Simulation summary

PBE0-D3(BJ)//ωB97X-D3(BJ) gives dissociative ionization of gaseous SiF2(OH) into SiF(OH) + F⁺ + 2 e⁻ by electron impact (remark: not checked against measurements) a thermochemical threshold at 0 K of 21.95 eV. r²SCAN-D4//ωB97X-D3(BJ) gives the gas-phase dissociative electron attachment e⁻ + SnF4(NCMe) → SnF4⁻ + MeCN (NCMe: acetonitrile) (remark: not checked against measurements) a thermochemical threshold at 0 K of -1.74 eV. r²SCAN-D4//ωB97X-D3(BJ) gives the gas-phase dissociative electron attachment e⁻ + InMe2(SiCl3) → InMe2 + SiCl3⁻ (remark: not checked against measurements) a thermochemical threshold at 0 K of -0.13 eV. PBE0-D3(BJ)//ωB97X-D3(BJ) predicts that the electron-induced dipolar dissociation of gaseous CF3CF2CH3 into H⁻ and rearranged CF3CF2CH2⁺ (parent molecule: 1,1,1,2,2-pentafluoropropane) (remark: not checked against measurements) has a thermochemical threshold at 0 K of 11.82 eV. CCSD(T)//ωB97X-D3(BJ) predicts that the gas-phase ion-pair formation e⁻ + C6H5F → C6H4F⁺ (SMILES Fc1[c]cccc1) + H⁻ + e⁻ (parent molecule: fluorobenzene) (remark: not checked against measurements) has a thermochemical threshold at 0 K of 13.20 eV. ωB97M-V//ωB97X-D3(BJ) predicts that the gas-phase ion-pair formation e⁻ + SiHClI2 → SiClI2⁺ + H⁻ + e⁻ (remark: not checked against measurements) has a thermochemical threshold at 0 K of 10.26 eV. PBE0-D3(BJ)//ωB97X-D3(BJ) gives the gas-phase dissociative electron attachment e⁻ + Sn(acac)2 → Sn(acac) + acac⁻ (acac: acetylacetonato) (remark: not checked against measurements) a thermochemical threshold at 0 K of 0.78 eV. r²SCAN-D4//ωB97X-D3(BJ) gives gas-phase dissociative attachment (e + Ta(SiH3)Cl4 → SiH3 + TaCl4⁻) (remark: not checked against measurements; a ground state's spin is unsure) a thermochemical threshold at 0 K of 0.13 eV.